DFT results

| crystal | symmetry | system | theory | result | experimental value |
|---|---|---|---|---|---|
| monoclinic GaAl2InP2Sb2 | Pm | - | r2SCAN | effective mass of electrons 0.16 m_0 | - |
| tetragonal WZn3N4 | I-42m | - | LDA | volume 11.8 Å³ per atom | - |
| CoNiGe4 | R-3m | at 7.5 GPa | r2SCAN | lattice constant a 3.912 Å; unit-cell parameter c 19.19 Å; volumetric mass density 7.993 g/cm^3; mean NN distance 2.381 Å; shortest bond length from Co to its first coordination sphere 2.369 Å; largest Co–ligand distance in the first coordination shell 2.387 Å | - |
| L12 FeNi3 | Pm-3m | - | r2SCAN | lattice constant a 3.514 Å; volumetric mass density 8.876 g/cm^3; mean NN distance 2.485 Å; shortest bond length from Ni to its first coordination sphere 2.485 Å; largest Ni–ligand distance in the first coordination shell 2.485 Å | a = 3.552 Å (ordered Cu3Au type) |
| SrLuSb | I4/mmm | - | MACE-MPA-0 (machine-learned potential) | bulk elastic modulus 38 GPa | - |
| tetragonal RhSrSi | P4/nmm | on the lattice of SrCoSi | rev-vdW-DF2 | calculated energy gap 0.00 eV | - |
| W2Al3 | P4/m | - | PET-MAD-S 1.6 (machine-learned potential) | polycrystalline shear modulus in the Voigt-Reuss-Hill approximation 42.49 GPa; Hill-averaged Young's modulus 117.1 GPa; elastic constant C11 264.4 GPa; elastic constant C12 127.4 GPa; elastic constant C13 101.1 GPa; elastic constant C33 259.1 GPa | - |
| monoclinic NbTaBaO6 | Cm | +1.5% uniaxial strain along [001] | PBEsol | static k value 15.8 | - |
| orthorhombic Pd3CoSi8 | Cmmm | on the lattice of CoNi3Si8 | r2SCAN | mean NN distance 2.256 Å; mean bond length between the Pd site and its 8 nearest neighbours 2.348 Å | - |
| orthorhombic Zn2Ca2Sr | Cmmm | - | PBEsol+U | mean density of states in a window of roughly ±0.2 eV centred on EF 0.910 states/eV per atom | - |
| LuZnNO | P4/mmm | - | PET-OMat-S (machine-learned potential) | elastic constant C44 113.5 GPa; ν_VRH 0.224; polycrystalline longitudinal sound velocity 5.739 km/s; transverse wave speed cT in a polycrystalline solid 3.423 km/s; elastic-constant Debye temperature TD 491.1 K | - |
| tetragonal Cu2NiMn | I-4m2 | - | MACE-MPA-0 (machine-learned potential) | volume 12.2 Å³ per atom | - |